First-principles data

At the r2SCAN+rVV10 level, a surface O atom (bonded to Cu, and to C of the adsorbate; 1.3 Å above the adsorbate-free surface's top heavy atom) beside reacted 1,3-dimethylimidazol-2-ylidene (turned into C5H8N2O (with O from the slab, with no bond to the surface)) on bare, unpassivated (111) Cu2O (coverage 0.81 per nm²) (remark: another termination may be more stable; the surface is metastable, as it has a lower form; includes a rearrangement of the slab; other products may be lower) shows an oxygen–copper bond length of 1.87 Å and an O–C bond length to the adsorbate of 1.26 Å.